DFT results

r2SCAN run on HfMnAu6 (C2/m) finished: mean distance d_avg of the 12 nearest atoms from the Hf site = 2.920 angstrom